dipolar dissociation (DD) channel e⁻ + HfClBr → Br⁻ + [HfCl]⁺ + e⁻ (gas phase) / CCSD(T)//ωB97X-D3(BJ) (remark: not checked against measurements) / thermochemical threshold energy at 0 K 8.27 eV
gaseous Nb(OEt)2, name: diethoxoniobium / binary-encounter-Bethe (BEB) theory on Hartree-Fock orbitals with an ωB97M-V threshold (remark: not checked against measurements; Hartree-Fock's electronic state may differ from DFT's) / total electron-impact ionization cross section at 50 eV 17.6 Å² / total electron-impact ionization cross section at 70 eV 18.8 Å² / total electron-impact ionization cross section at 100 eV 18.5 Å² / total electron-impact ionization cross section at 200 eV 15.0 Å² / total electron-impact ionization cross section at 500 eV 8.92 Å² / total electron-impact ionization cross section at 1000 eV 5.44 Å²